DFT results

CCSD(T)//ωB97X-D3(BJ) run on the gas-phase dissociative electron attachment e⁻ + LaOCl → LaO + Cl⁻ (remark: not checked against measurements) finished: thermodynamic threshold (T = 0 K) = 1.27 eV
B2GP-PLYP-D3(BJ)//ωB97X-D3(BJ) run on the gas-phase dissociative ionization e⁻ + SbH2I → SbH2 + I⁺ + 2 e⁻ (remark: not checked against measurements) finished: thermodynamic threshold (T = 0 K) = 12.38 eV
ωB97M-V//ωB97X-D3(BJ) run on gas-phase dissociative electron attachment e⁻ + Mo(O)MeCl → MoOCl⁻ + CH3 (remark: not checked against measurements; a ground state's spin is unsure) finished: thermodynamic threshold (T = 0 K) = 1.29 eV
PBE0-D3(BJ)//ωB97X-D3(BJ) run on neutral loss of PF₃ on electron ionization of gas-phase RuH₂(PF₃)₃ (giving rearranged RuH₂(PF₃)₂⁺ + 2e⁻) (remark: not checked against measurements) finished: thermodynamic threshold (T = 0 K) = 10.06 eV
r²SCAN-D4//ωB97X-D3(BJ) run on the gas-phase ion-pair formation e⁻ + PHCl → PCl⁺ + H⁻ + e⁻ (remark: not checked against measurements) finished: thermodynamic threshold (T = 0 K) = 11.62 eV
B2GP-PLYP-D3(BJ)//ωB97X-D3(BJ) run on gas-phase DEA channel AlCl₂(NC₄H₈) + e⁻ → AlCl₂ + NC₄H₈⁻, ligand: pyrrolidino (remark: not checked against measurements) finished: thermodynamic threshold (T = 0 K) = 3.45 eV
r²SCAN-D4//ωB97X-D3(BJ) run on gas-phase ion-pair formation e⁻ + SiH2(NHMe2) → SiH2⁻ + HNMe2⁺ + e⁻ (remark: not checked against measurements) finished: thermodynamic threshold (T = 0 K) = 8.10 eV
r²SCAN-D4//ωB97X-D3(BJ) run on gas-phase ion-pair formation e⁻ + GaMe2(NH3) → GaMe(NH3)⁺ + CH3⁻ + e⁻ (remark: not checked against measurements) finished: thermodynamic threshold (T = 0 K) = 8.30 eV
B2GP-PLYP-D3(BJ)//ωB97X-D3(BJ) run on gas-phase OH⁺ formation via e⁻ + HfO(OH) → HfO + OH⁺ + 2e⁻ (remark: not checked against measurements) finished: thermodynamic threshold (T = 0 K) = 17.62 eV
B2GP-PLYP-D3(BJ)//ωB97X-D3(BJ) run on dissociative attachment of a free electron to TeO₂F₂ (gas phase, products TeO₂F⁻ and F) (remark: not checked against measurements) finished: thermodynamic threshold (T = 0 K) = -1.00 eV
B2GP-PLYP-D3(BJ)//ωB97X-D3(BJ) run on gas-phase dissociative ionization e⁻ + YMe → Y + CH3⁺ + 2 e⁻ (remark: not checked against measurements; an atom's spin-orbit lowering may be too small) finished: thermodynamic threshold (T = 0 K) = 12.62 eV
B2GP-PLYP-D3(BJ)//ωB97X-D3(BJ) run on gas-phase dissociative electron attachment e⁻ + Ti(NMe2)2(OH)2 → Ti(NMe2)2(OH)⁻ + OH (remark: not checked against measurements; a ground state's spin is unsure) finished: thermodynamic threshold (T = 0 K) = 5.10 eV
r²SCAN-D4//ωB97X-D3(BJ) run on gas-phase dissociative electron attachment e⁻ + Ga(iPr)3 → Ga(iPr)2 + iPr⁻ (remark: not checked against measurements) finished: thermodynamic threshold (T = 0 K) = 2.88 eV
ωB97M-V//ωB97X-D3(BJ) run on gas-phase SH⁺ formation via e⁻ + Te(SH)₂ → Te(SH) + SH⁺ + 2e⁻ (remark: not checked against measurements) finished: thermodynamic threshold (T = 0 K) = 12.54 eV
ωB97M-V//ωB97X-D3(BJ) run on gas-phase dissociative electron attachment e⁻ + allyl → C2H3⁻ + CH2, parent molecule: allyl radical (remark: not checked against measurements) finished: thermodynamic threshold (T = 0 K) = 4.64 eV
ωB97M-V//ωB97X-D3(BJ) run on gas-phase ion-pair dissociation e⁻ + SiF₂ClI → SiF₂Cl⁺ + I⁻ + e⁻ (remark: not checked against measurements) finished: thermodynamic threshold (T = 0 K) = 8.81 eV
PBE0-D3(BJ)//ωB97X-D3(BJ) run on the gas-phase ion-pair formation e⁻ + SnMe3Br → SnMe3⁺ + Br⁻ + e⁻ (remark: not checked against measurements) finished: thermodynamic threshold (T = 0 K) = 6.73 eV
CCSD(T)//ωB97X-D3(BJ) run on the gas-phase dissociative electron attachment e⁻ + tBuNH2 → (CH3)2CNH2⁻ + CH3, parent molecule: tert-butylamine (remark: not checked against measurements) finished: thermodynamic threshold (T = 0 K) = 3.67 eV
B2GP-PLYP-D3(BJ)//ωB97X-D3(BJ) run on the gas-phase ion-pair formation e⁻ + MeOH → CH3⁺ + OH⁻ + e⁻, parent molecule: methanol (remark: not checked against measurements) finished: thermodynamic threshold (T = 0 K) = 11.83 eV
CCSD(T)//ωB97X-D3(BJ) run on gas-phase ion-pair dissociation e⁻ + MoF₂Cl₃ → MoF₂Cl₂⁺ + Cl⁻ + e⁻ (remark: not checked against measurements; some of this molecule's thresholds have a large triples correction) finished: thermodynamic threshold (T = 0 K) = 7.82 eV
ωB97M-V//ωB97X-D3(BJ) run on dissociative electron capture by gaseous V(OH)₃ to form the V(OH)₂⁻ anion and neutral OH (remark: not checked against measurements; a ground state's spin is unsure; spin-contaminated) finished: thermodynamic threshold (T = 0 K) = 3.62 eV
ωB97M-V//ωB97X-D3(BJ) run on the gas-phase ion-pair formation e⁻ + AlMe2(NEt2) → AlMe(NEt2)⁺ + CH3⁻ + e⁻ (remark: not checked against measurements) finished: thermodynamic threshold (T = 0 K) = 9.20 eV
B2GP-PLYP-D3(BJ)//ωB97X-D3(BJ) run on gas-phase DEA channel COBr₂ + e⁻ → COBr⁻ (as loosely bound fragments) + Br (remark: not checked against measurements) finished: thermodynamic threshold (T = 0 K) = -1.11 eV
PBE0-D3(BJ)//ωB97X-D3(BJ) run on OH⁻ formation from gaseous AlCl(OH)₂ by electron-induced ion-pair dissociation, leaving AlCl(OH)⁺ (remark: not checked against measurements) finished: thermodynamic threshold (T = 0 K) = 11.32 eV